Relaxed structures from a DFT study of Se on Si's site at the Frank partial of interstitial type in Si (Fd-3m)

They can include metastable forms and reference structures, such as a clean host or a free molecule. Learned potentials proposed many of the starting structures, and made any amorphous part.

The defect in the dipole's cell (SeSi623), relaxed in r2SCAN:
624
Lattice="20.0514 -20.3168 -0.0005 20.2121 20.3168 -0.0013 0 0 15.3992" pbc="T T T"
Si 25.358 -12.395 0.019
Si 18.648 -9.756 0.022
Si 14.117 -9.161 0.011
Si 20.896 -9.01 0.037
Si 14.132 -6.769 0.046
Si 25.565 6.781 0.034
Si 18.796 9.021 0.033
Si 25.58 9.174 0.001
Si 21.045 9.769 0.014
Si 14.331 12.406 0.014
Si 25.37 -10.052 0.052
Si 27.654 -9.524 0.092
Si 27.646 -7.144 0.1
Si 20.917 -6.659 0.072
Si 29.911 -6.563 0.102
Si 23.194 -5.973 0.085
Si 16.367 -5.896 0.066
Si 29.927 -4.17 0.127
Si 23.238 -3.597 0.118
Si 16.38 -3.517 0.113
Si 25.518 -2.886 0.133
Si 11.797 -2.811 0.12
Si 18.658 -2.737 0.117
Si 21.037 2.748 0.113
Si 27.91 2.788 0.095
Si 23.318 3.526 0.1
Si 16.452 3.605 0.13
Si 23.329 5.907 0.057
Si 16.494 5.981 0.091
Si 9.777 6.562 0.125
Si 18.774 6.67 0.07
Si 12.041 7.144 0.11
Si 12.036 9.526 0.089
Si 14.319 10.061 0.051
Si 25.489 -0.459 0.205
Si 18.708 -0.365 0.177
Si 20.983 0.375 0.168
Si 14.165 2.896 0.16
Si 9.759 4.166 0.174
Si 27.775 0.257 0.276
Si 14.174 0.474 0.273
Si 11.914 -0.294 0.424
Si 8.3 -1.34 1.477
Si 6.012 -1.137 1.605
Si 33.668 -1.108 1.659
Si 5.954 1.124 1.663
Si 33.85 1.154 1.724
Se 31.573 1.561 1.678
Si 3.845 1.955 1.749
Si 22.087 18.348 1.74
Si 19.754 -19.145 1.763
Si 6.385 -4.77 1.844
Si 8.502 -3.636 1.843
Si 35.802 -1.924 1.754
Si 37.822 1.987 1.753
Si 22.129 16.006 1.839
Si 19.941 19.16 1.761
Si 24.12 -16.062 1.876
Si 17.57 -15.988 1.855
Si 19.764 -15.199 1.867
Si 26.443 -13.252 1.943
Si 13.109 -13.142 1.891
Si 19.76 -12.867 1.906
Si 15.292 -12.199 1.905
Si 21.994 -12.14 1.922
Si 15.283 -9.85 1.935
Si 10.807 -9.572 1.9
Si 10.854 -7.193 1.893
Si 33.322 -4.728 1.896
Si 35.614 -4.233 1.87
Si 6.364 4.739 1.9
Si 33.388 4.865 1.874
Si 28.836 7.214 1.897
Si 22.194 9.029 1.941
Si 28.885 9.593 1.897
Si 24.423 9.885 1.922
Si 17.702 12.157 1.915
Si 24.43 12.242 1.887
Si 19.937 12.884 1.896
Si 26.612 13.221 1.87
Si 13.245 13.262 1.941
Si 19.934 15.215 1.855
Si 28.739 -10.44 2.02
Si 22.014 -9.803 1.959
Si 24.29 -9.175 1.978
Si 17.51 -9.005 1.951
Si 30.994 -7.492 2.017
Si 24.312 -6.809 2.005
Si 17.521 -6.646 1.988
Si 26.594 -6.185 2.024
Si 12.975 -6.029 1.974
Si 19.782 -5.876 2.001
Si 26.638 -3.77 2.05
Si 12.965 -3.593 2.035
Si 19.812 -3.514 2.038
Si 22.1 -2.787 2.047
Si 15.226 -2.735 2.045
Si 24.474 2.739 2.03
Si 19.885 3.529 2.035
Si 26.738 3.591 2.006
Si 31.242 3.881 1.95
Si 19.916 5.893 1.997
Si 26.722 6.033 1.959
Si 13.107 6.209 2.038
Si 22.179 6.666 1.978
Si 15.387 6.829 2.013
Si 8.695 7.497 2.035
Si 15.408 9.193 1.978
Si 17.683 9.821 1.955
Si 10.953 10.446 2.017
Si 28.921 -3.119 2.07
Si 22.128 -0.412 2.097
Si 24.393 0.344 2.128
Si 17.57 0.423 2.112
Si 17.596 2.799 2.057
Si 10.792 3.158 2.133
Si 13.071 3.802 2.076
Si 28.924 -0.656 2.205
Si 15.303 -0.339 2.17
Si 10.875 0.72 2.424
Si 8.826 -0.069 3.339
Si 30.865 0.118 3.443
Si 5.034 -1.929 3.552
Si 32.542 -1.553 3.632
Si 7.152 1.595 3.584
Si 20.762 -18.341 3.697
Si 2.879 -1.16 3.657
Si 36.837 -1.14 3.675
Si 2.847 1.154 3.674
Si 36.883 1.173 3.696
Si 34.754 1.978 3.662
Si 18.924 18.353 3.687
Si 20.837 -15.999 3.788
Si 23.053 -15.261 3.804
Si 16.498 -15.209 3.793
Si 16.447 -12.889 3.828
Si 23.082 -12.947 3.844
Si 18.658 -12.088 3.837
Si 11.954 -10.218 3.831
Si 9.704 -6.54 3.808
Si 5.181 -4.218 3.76
Si 9.725 -4.15 3.791
Si 32.24 -3.852 3.812
Si 7.446 3.88 3.822
Si 34.544 4.264 3.799
Si 29.981 6.593 3.825
Si 32.128 7.738 3.819
Si 25.58 9.174 3.85
Si 27.738 10.249 3.823
Si 21.049 12.11 3.825
Si 27.782 12.613 3.8
Si 23.262 12.917 3.809
Si 16.611 12.965 3.836
Si 23.225 15.239 3.769
Si 16.64 15.28 3.795
Si 18.859 16.011 3.777
Si 25.361 -12.389 3.868
Si 25.375 -10.045 3.901
Si 18.656 -9.748 3.873
Si 27.659 -9.513 3.939
Si 14.118 -9.155 3.863
Si 20.904 -9.002 3.888
Si 27.654 -7.128 3.947
Si 14.133 -6.765 3.897
Si 20.926 -6.652 3.921
Si 23.205 -5.964 3.935
Si 16.368 -5.894 3.917
Si 27.9 2.812 3.943
Si 23.32 3.526 3.949
Si 29.947 4.207 3.865
Si 23.33 5.907 3.906
Si 16.494 5.982 3.941
Si 18.774 6.67 3.919
Si 25.566 6.779 3.882
Si 18.797 9.021 3.882
Si 12.036 9.527 3.939
Si 21.046 9.769 3.863
Si 14.32 10.059 3.901
Si 14.333 12.403 3.864
Si 29.917 -6.544 3.95
Si 29.928 -4.141 3.976
Si 23.249 -3.589 3.967
Si 16.381 -3.515 3.963
Si 25.537 -2.88 3.984
Si 11.796 -2.811 3.97
Si 18.659 -2.736 3.967
Si 18.712 -0.364 4.028
Si 20.989 0.376 4.017
Si 21.04 2.748 3.963
Si 14.165 2.895 4.009
Si 16.452 3.605 3.979
Si 9.758 4.165 4.024
Si 9.777 6.562 3.975
Si 12.041 7.145 3.959
Si 25.546 -0.461 4.068
Si 27.838 0.276 4.131
Si 14.172 0.474 4.122
Si 11.912 -0.294 4.273
Si 8.299 -1.34 5.327
Si 31.453 1.412 5.374
Si 6.012 -1.138 5.455
Si 5.951 1.124 5.515
Si 33.726 1.162 5.521
Si 19.776 -19.148 5.631
Si 35.861 -1.943 5.611
Si 33.759 -1.099 5.552
Si 3.841 1.955 5.603
Si 37.853 1.988 5.636
Si 22.084 18.347 5.59
Si 19.936 19.157 5.612
Si 24.121 -16.061 5.726
Si 17.579 -15.987 5.714
Si 19.77 -15.197 5.721
Si 13.091 -13.185 5.739
Si 10.853 -7.19 5.745
Si 6.385 -4.77 5.695
Si 33.327 -4.717 5.74
Si 35.625 -4.242 5.721
Si 8.502 -3.636 5.694
Si 31.208 3.694 5.738
Si 6.364 4.74 5.75
Si 33.325 4.81 5.723
Si 24.43 12.242 5.737
Si 19.937 12.883 5.746
Si 26.612 13.22 5.722
Si 19.935 15.215 5.707
Si 22.13 16.005 5.689
Si 26.444 -13.25 5.792
Si 19.764 -12.866 5.759
Si 15.275 -12.217 5.754
Si 21.997 -12.139 5.774
Si 15.277 -9.862 5.785
Si 22.014 -9.804 5.809
Si 10.806 -9.567 5.755
Si 24.289 -9.178 5.828
Si 17.506 -9.011 5.801
Si 17.52 -6.65 5.837
Si 12.974 -6.027 5.825
Si 19.783 -5.877 5.849
Si 19.916 5.893 5.847
Si 26.721 6.042 5.813
Si 22.18 6.666 5.828
Si 28.833 7.228 5.76
Si 22.194 9.029 5.791
Si 15.408 9.193 5.828
Si 28.883 9.603 5.753
Si 17.683 9.822 5.804
Si 24.423 9.883 5.772
Si 17.702 12.158 5.764
Si 13.248 13.27 5.784
Si 28.74 -10.436 5.868
Si 30.997 -7.484 5.864
Si 24.31 -6.814 5.856
Si 26.59 -6.195 5.876
Si 26.627 -3.787 5.903
Si 12.964 -3.592 5.885
Si 19.815 -3.513 5.886
Si 28.908 -3.146 5.943
Si 22.104 -2.785 5.895
Si 15.225 -2.734 5.895
Si 22.141 -0.409 5.943
Si 24.476 2.745 5.88
Si 17.596 2.799 5.906
Si 19.885 3.529 5.884
Si 26.739 3.601 5.865
Si 13.07 3.801 5.925
Si 13.108 6.208 5.887
Si 15.387 6.829 5.862
Si 8.696 7.5 5.884
Si 10.954 10.451 5.864
Si 15.302 -0.339 6.018
Si 24.417 0.349 5.976
Si 17.567 0.423 5.958
Si 10.792 3.157 5.982
Si 28.851 -0.705 6.183
Si 10.874 0.719 6.274
Si 8.825 -0.069 7.189
Si 30.869 0.092 7.186
Si 5.035 -1.929 7.402
Si 7.152 1.595 7.434
Si 32.536 -1.575 7.454
Si 2.88 -1.161 7.506
Si 36.848 -1.141 7.54
Si 2.852 1.152 7.534
Si 36.825 1.172 7.536
Si 34.677 1.95 7.471
Si 18.932 18.354 7.548
Si 20.769 -18.343 7.564
Si 20.839 -16 7.641
Si 16.476 -15.22 7.639
Si 5.182 -4.219 7.612
Si 9.725 -4.149 7.643
Si 34.521 4.241 7.637
Si 23.226 15.239 7.62
Si 18.859 16.011 7.629
Si 23.054 -15.262 7.656
Si 16.437 -12.899 7.675
Si 23.082 -12.948 7.696
Si 25.361 -12.391 7.718
Si 18.649 -12.094 7.686
Si 11.954 -10.227 7.679
Si 18.651 -9.754 7.722
Si 14.115 -9.16 7.712
Si 20.899 -9.007 7.737
Si 14.132 -6.769 7.746
Si 9.704 -6.539 7.66
Si 32.246 -3.866 7.664
Si 7.446 3.88 7.671
Si 29.966 4.176 7.675
Si 29.988 6.564 7.67
Si 25.565 6.781 7.737
Si 32.122 7.727 7.665
Si 18.797 9.022 7.732
Si 25.58 9.175 7.702
Si 21.046 9.769 7.713
Si 14.32 10.062 7.749
Si 27.737 10.25 7.68
Si 21.049 12.11 7.675
Si 14.332 12.407 7.712
Si 27.782 12.614 7.654
Si 23.263 12.917 7.659
Si 16.612 12.961 7.688
Si 16.641 15.275 7.65
Si 25.374 -10.048 7.751
Si 27.658 -9.518 7.79
Si 27.652 -7.136 7.798
Si 20.922 -6.656 7.771
Si 29.917 -6.555 7.805
Si 23.201 -5.969 7.785
Si 16.366 -5.896 7.765
Si 29.933 -4.159 7.838
Si 23.243 -3.593 7.818
Si 16.379 -3.516 7.811
Si 25.531 -2.887 7.838
Si 11.796 -2.811 7.821
Si 18.657 -2.737 7.814
Si 21.038 2.749 7.811
Si 27.901 2.82 7.802
Si 23.319 3.527 7.8
Si 16.451 3.605 7.828
Si 23.329 5.908 7.757
Si 16.495 5.981 7.79
Si 9.777 6.562 7.824
Si 18.774 6.67 7.768
Si 12.041 7.144 7.807
Si 12.037 9.526 7.785
Si 25.531 -0.464 7.935
Si 18.709 -0.365 7.872
Si 20.985 0.376 7.858
Si 14.165 2.895 7.859
Si 9.758 4.165 7.873
Si 14.171 0.474 7.97
Si 11.912 -0.294 8.122
Si 27.802 0.297 8.051
Si 8.299 -1.34 9.178
Si 31.378 1.35 9.199
Si 6.01 -1.137 9.306
Si 33.721 -1.112 9.394
Si 5.957 1.124 9.368
Si 33.664 1.15 9.352
Si 22.09 18.348 9.443
Si 19.74 -19.147 9.481
Si 6.385 -4.77 9.547
Si 8.502 -3.635 9.545
Si 35.833 -1.942 9.458
Si 3.849 1.954 9.457
Si 37.803 1.98 9.48
Si 22.13 16.006 9.539
Si 19.944 19.158 9.467
Si 24.122 -16.063 9.577
Si 17.565 -15.994 9.558
Si 19.759 -15.203 9.569
Si 26.443 -13.253 9.642
Si 13.082 -13.205 9.585
Si 19.756 -12.872 9.607
Si 15.264 -12.228 9.601
Si 21.99 -12.145 9.623
Si 15.272 -9.871 9.633
Si 10.806 -9.574 9.603
Si 17.499 -9.017 9.649
Si 10.853 -7.195 9.594
Si 33.323 -4.725 9.597
Si 35.62 -4.244 9.571
Si 31.194 3.646 9.569
Si 6.365 4.738 9.6
Si 33.307 4.787 9.564
Si 28.841 7.205 9.608
Si 22.194 9.029 9.642
Si 28.887 9.586 9.602
Si 24.423 9.884 9.624
Si 17.703 12.156 9.616
Si 24.429 12.242 9.589
Si 19.938 12.883 9.596
Si 26.612 13.221 9.574
Si 13.247 13.264 9.637
Si 19.935 15.215 9.557
Si 28.739 -10.442 9.718
Si 22.009 -9.81 9.659
Si 24.284 -9.185 9.677
Si 30.997 -7.501 9.713
Si 24.302 -6.822 9.706
Si 17.514 -6.656 9.686
Si 26.582 -6.206 9.726
Si 12.974 -6.03 9.674
Si 19.776 -5.883 9.698
Si 12.964 -3.594 9.735
Si 19.806 -3.519 9.735
Si 22.093 -2.791 9.744
Si 15.225 -2.735 9.744
Si 24.468 2.741 9.732
Si 19.884 3.53 9.734
Si 26.731 3.598 9.721
Si 19.916 5.894 9.697
Si 26.721 6.037 9.665
Si 13.108 6.209 9.736
Si 22.179 6.667 9.679
Si 15.388 6.829 9.711
Si 8.695 7.496 9.734
Si 15.408 9.193 9.675
Si 17.683 9.82 9.654
Si 10.954 10.44 9.713
Si 26.617 -3.8 9.754
Si 28.897 -3.16 9.793
Si 22.113 -0.414 9.789
Si 24.377 0.343 9.827
Si 17.565 0.423 9.805
Si 17.595 2.799 9.755
Si 10.792 3.158 9.832
Si 13.071 3.802 9.775
Si 15.3 -0.339 9.866
Si 28.824 -0.72 10.058
Si 10.877 0.719 10.123
Si 8.83 -0.071 11.039
Si 30.835 0.09 11.072
Si 5.034 -1.927 11.255
Si 32.509 -1.576 11.309
Si 7.16 1.595 11.284
Si 34.598 1.929 11.327
Si 20.756 -18.345 11.405
Si 2.879 -1.16 11.361
Si 36.837 -1.142 11.38
Si 2.843 1.153 11.38
Si 36.767 1.171 11.387
Si 18.924 18.356 11.392
Si 20.834 -16.003 11.488
Si 23.05 -15.265 11.504
Si 16.463 -15.23 11.486
Si 23.078 -12.952 11.544
Si 16.428 -12.908 11.522
Si 18.641 -12.101 11.534
Si 11.954 -10.233 11.528
Si 9.705 -6.542 11.509
Si 5.18 -4.217 11.462
Si 9.726 -4.151 11.492
Si 32.233 -3.869 11.517
Si 7.448 3.881 11.521
Si 29.975 4.14 11.525
Si 34.507 4.226 11.479
Si 29.996 6.537 11.521
Si 32.12 7.719 11.511
Si 27.742 10.241 11.528
Si 21.048 12.111 11.526
Si 27.785 12.607 11.503
Si 23.261 12.918 11.509
Si 16.612 12.961 11.538
Si 23.224 15.24 11.47
Si 16.641 15.276 11.498
Si 18.857 16.013 11.477
Si 25.357 -12.397 11.567
Si 25.368 -10.055 11.6
Si 18.645 -9.761 11.57
Si 27.652 -9.528 11.639
Si 14.114 -9.164 11.561
Si 20.892 -9.014 11.586
Si 27.643 -7.149 11.648
Si 14.131 -6.772 11.595
Si 20.913 -6.664 11.619
Si 29.911 -6.578 11.648
Si 23.189 -5.98 11.634
Si 16.365 -5.898 11.615
Si 23.329 5.908 11.607
Si 16.494 5.982 11.64
Si 18.773 6.67 11.619
Si 25.566 6.78 11.588
Si 18.796 9.022 11.583
Si 25.581 9.174 11.552
Si 12.037 9.524 11.638
Si 21.045 9.77 11.564
Si 14.321 10.057 11.598
Si 14.333 12.4 11.561
Si 29.921 -4.192 11.678
Si 23.228 -3.605 11.665
Si 16.378 -3.518 11.662
Si 25.511 -2.907 11.687
Si 11.797 -2.811 11.67
Si 18.655 -2.738 11.665
Si 18.7 -0.366 11.72
Si 20.97 0.376 11.708
Si 21.036 2.749 11.662
Si 27.894 2.801 11.653
Si 14.165 2.896 11.709
Si 23.317 3.528 11.652
Si 16.452 3.606 11.679
Si 9.76 4.166 11.723
Si 9.778 6.562 11.674
Si 12.042 7.143 11.659
Si 25.478 -0.483 11.775
Si 14.174 0.474 11.821
Si 27.722 0.269 11.876
Si 11.914 -0.294 11.973
Si 8.303 -1.34 13.027
Si 6.015 -1.137 13.155
Si 33.717 -1.121 13.241
Si 5.958 1.124 13.213
Si 33.574 1.137 13.222
Si 31.265 1.266 13.155
Si 19.734 -19.148 13.323
Si 35.832 -1.939 13.302
Si 3.849 1.955 13.299
Si 37.795 1.979 13.311
Si 22.081 18.349 13.294
Si 19.931 19.158 13.316
Si 24.121 -16.062 13.426
Si 17.562 -15.996 13.403
Si 19.756 -15.207 13.416
Si 13.078 -13.211 13.432
Si 15.261 -12.231 13.45
Si 10.854 -7.195 13.443
Si 6.385 -4.77 13.395
Si 33.326 -4.734 13.437
Si 35.619 -4.241 13.417
Si 8.503 -3.636 13.394
Si 31.196 3.597 13.43
Si 6.364 4.739 13.45
Si 33.295 4.778 13.405
Si 24.43 12.243 13.437
Si 19.936 12.885 13.447
Si 26.612 13.221 13.42
Si 19.932 15.217 13.407
Si 22.127 16.007 13.389
Si 26.443 -13.253 13.492
Si 19.751 -12.877 13.454
Si 21.984 -12.153 13.471
Si 15.271 -9.873 13.482
Si 21.999 -9.821 13.508
Si 10.807 -9.575 13.45
Si 24.27 -9.202 13.527
Si 17.499 -9.018 13.499
Si 17.515 -6.656 13.536
Si 12.975 -6.03 13.523
Si 19.776 -5.883 13.549
Si 19.915 5.893 13.547
Si 26.724 6.035 13.515
Si 22.179 6.666 13.529
Si 28.85 7.194 13.455
Si 22.194 9.029 13.491
Si 15.407 9.194 13.528
Si 28.891 9.578 13.453
Si 17.682 9.822 13.506
Si 24.422 9.885 13.473
Si 17.701 12.159 13.467
Si 13.247 13.258 13.483
Si 28.738 -10.441 13.569
Si 30.996 -7.497 13.566
Si 24.28 -6.847 13.556
Si 26.552 -6.244 13.576
Si 26.57 -3.856 13.604
Si 12.965 -3.593 13.585
Si 19.807 -3.519 13.586
Si 28.832 -3.249 13.616
Si 22.093 -2.789 13.595
Si 15.225 -2.735 13.594
Si 22.101 -0.411 13.635
Si 24.471 2.74 13.58
Si 17.595 2.799 13.606
Si 19.884 3.529 13.585
Si 26.74 3.597 13.57
Si 13.071 3.801 13.625
Si 13.108 6.209 13.588
Si 15.388 6.83 13.562
Si 8.695 7.497 13.584
Si 10.953 10.443 13.565
Si 15.303 -0.339 13.718
Si 24.357 0.344 13.672
Si 17.569 0.422 13.659
Si 10.793 3.158 13.682
Si 28.716 -0.851 13.782
Si 10.877 0.72 13.973
Si 30.624 -0.163 14.895
Si 8.828 -0.07 14.889
Si 5.036 -1.928 15.101
Si 32.478 -1.603 15.121
Si 7.156 1.595 15.133
Si 34.622 1.955 15.13
Si 20.763 -18.343 15.242
Si 2.881 -1.16 15.205
Si 36.824 -1.139 15.232
Si 2.848 1.153 15.222
Si 36.786 1.175 15.23
Si 18.914 18.358 15.247
Si 20.835 -16.001 15.336
Si 16.476 -15.221 15.334
Si 5.181 -4.218 15.31
Si 9.726 -4.151 15.341
Si 34.516 4.248 15.316
Si 27.783 12.611 15.349
Si 23.225 15.24 15.318
Si 16.636 15.281 15.348
Si 18.853 16.015 15.328
Si 23.051 -15.263 15.353
Si 23.079 -12.95 15.393
Si 16.434 -12.899 15.37
Si 18.647 -12.096 15.383
Si 11.955 -10.228 15.377
Si 9.705 -6.541 15.357
Si 32.248 -3.891 15.359
Si 7.447 3.881 15.371
Si 29.992 4.138 15.381
Si 30.002 6.544 15.38
Si 32.128 7.724 15.362
Si 27.739 10.246 15.371
Si 21.049 12.111 15.374
Si 23.262 12.918 15.358
Si 16.609 12.965 15.39
